Q: What does DD-PBE0 on HSE06 geometries give for a complex of a substitutional scandium impurity at the hafnium site and a substitutional scandium impurity at the hafnium site in ordered Hf0.5Zr0.5O2 [No. 7] (polar orthorhombic phase, Hf and Zr in alternate (001) planes, charge -1, spin 1/2, about C1 symmetry, nucleus: O with 2 Zr at 2.04 to 2.14 Å and 1 Hf at 2.15 Å, 2.77 Å from the atom with the most spin) (remark: this charge is never the stable one)?
A: The isotropic hyperfine interaction with the oxygen-17 nucleus is -5.07 MHz, the ¹⁷O anisotropic hfi parameter (A∥ − a)/2 is -4.60 MHz, the nuclear quadrupole coupling constant of ¹⁷O is 2.10 MHz and the Voronoi spin population of the atom is 0.024 electrons.

Q: What does DD-PBE0 on HSE06 geometries give for a complex of a substitutional niobium impurity at the hafnium site and a substitutional nitrogen impurity at the oxygen site in monoclinic hafnium(IV) oxide (charge -1, spin 1/2, on the O site with 4 Hf at a mean 2.20 Å, about C1 symmetry, nucleus: O with 3 Hf at 2.14 to 2.21 Å and 1 Nb at 2.19 Å, 2.19 Å from the atom with the most spin)?
A: The isotropic hyperfine interaction with the oxygen-17 nucleus is 0.68 MHz, the ¹⁷O anisotropic hfi parameter (A∥ − a)/2 is -4.35 MHz, the nuclear quadrupole coupling constant of ¹⁷O is -1.36 MHz and the Voronoi spin population of the atom is 0.037 electrons.

Task: estimate the PBEsol on HSE06 geometries result for a complex of a vacant oxygen site and a substitutional nitrogen impurity at the oxygen site in cubic yttrium sesquioxide (charge +2, spin 1/2, about C1 symmetry, nucleus: O with 4 Y at 2.24 to 2.34 Å, 2.89 Å from the atom with the most spin).
Answer: isotropic hyperfine interaction with the oxygen-17 nucleus -5.13 MHz, ¹⁷O anisotropic hfi parameter (A∥ − a)/2 -8.81 MHz, nuclear quadrupole coupling constant of ¹⁷O 1.01 MHz and Voronoi spin population of the atom 0.056 electrons

Task: estimate the DFT-HSE06 result for Ge on Zr's site next to La on Zr's site in monoclinic ZrO2 [P21/c] (charge 0, spin 1/2, about C1 symmetry, nucleus: O with 3 Zr at 2.13 to 2.18 Å and 1 O at 2.15 Å, with the most spin) (remark: a lower, rearranged state exists).
Answer: isotropic hyperfine interaction with the oxygen-17 nucleus -66.9 MHz, ¹⁷O anisotropic hfi parameter (A∥ − a)/2 -90.2 MHz, nuclear quadrupole coupling constant of ¹⁷O -8.23 MHz, ηQ 0.16, Voronoi spin population of the atom 0.556 electrons and atomic s spin population ρs (PAW sphere) 0.012 electrons

Task: estimate the DFT-HSE06 result for a complex of a substitutional iron impurity at the gallium site and a substitutional beryllium impurity at the gallium site in β-gallium sesquioxide (charge -1, spin 5/2, on the Ga site with 4 O at a mean 1.84 Å and the Ga site with 6 O at a mean 2.00 Å, about C1 symmetry, nucleus: O with 3 Ga at 1.87 to 2.08 Å and 1 Fe at 2.13 Å, 2.13 Å from the atom with the most spin).
Answer: isotropic hyperfine interaction with the oxygen-17 nucleus -9.31 MHz, ¹⁷O anisotropic hfi parameter (A∥ − a)/2 -2.50 MHz, nuclear quadrupole coupling constant of ¹⁷O -3.00 MHz, ηQ 0.53, Voronoi spin population of the atom 0.067 electrons and atomic s spin population ρs (PAW sphere) 0.006 electrons

Task: estimate the DD-PBE0 on HSE06 geometries result for a complex of a substitutional nitrogen impurity at the oxygen site and a substitutional germanium impurity at the aluminum site in α-aluminum(III) oxide [No. 167] (charge +1, spin 1/2, about C1 symmetry, nucleus: O with 3 Al at 1.89 to 2.01 Å and 1 Ge at 1.96 Å, 2.69 Å from the atom with the most spin).
Answer: isotropic hyperfine interaction with the oxygen-17 nucleus -3.06 MHz, ¹⁷O anisotropic hfi parameter (A∥ − a)/2 -3.45 MHz, nuclear quadrupole coupling constant of ¹⁷O 2.92 MHz and Voronoi spin population of the atom 0.017 electrons

Task: estimate the r2SCAN on HSE06 geometries result for Ge on Si's site next to Hf on Si's site in α-quartz SiO2 [P3221] (charge -1, spin 1/2, about C1 symmetry, nucleus: O with 1 Si at 1.61 Å, 1 Ge at 1.96 Å and 1 Hf at 2.55 Å, 1.96 Å from the atom with the most spin) (remark: a lower, rearranged state exists; in a test radical the isotropic part was over 25% off the all-electron value).
Answer: isotropic hyperfine interaction with the oxygen-17 nucleus -138 MHz and ¹⁷O anisotropic hfi parameter (A∥ − a)/2 -24.9 MHz

Q: What does DFT-HSE06 give for a complex of a substitutional tin impurity at the indium site and a substitutional nitrogen impurity at the oxygen site in bixbyite diindium trioxide (charge +1, spin 1/2, on the In site with 6 O at a mean 2.18 Å, about C1 symmetry, nucleus: O with 1 Sn at 2.11 Å and 3 In at 2.21 to 2.29 Å, 2.82 Å from the atom with the most spin)?
A: The isotropic hyperfine interaction with the oxygen-17 nucleus is -8.99 MHz, the ¹⁷O anisotropic hfi parameter (A∥ − a)/2 is -7.52 MHz, the nuclear quadrupole coupling constant of ¹⁷O is 2.72 MHz, the ηQ is 0.36, the Voronoi spin population of the atom is 0.040 electrons and the atomic s spin population ρs (PAW sphere) is 0.001 electrons.

Q: What does PBEsol on HSE06 geometries give for a complex of the hydrogen interstitial and the hydrogen interstitial in zircon (ZrSiO4) (charge +1, spin 1/2, about C1 symmetry, nucleus: O with 1 Si at 1.61 Å and 2 Zr at 2.17 to 2.20 Å, 2.17 Å from the atom with the most spin) (remark: this charge is never the stable one)?
A: The isotropic hyperfine interaction with the oxygen-17 nucleus is 5.34 MHz, the ¹⁷O anisotropic hfi parameter (A∥ − a)/2 is -1.45 MHz and the Voronoi spin population of the atom is 0.036 electrons.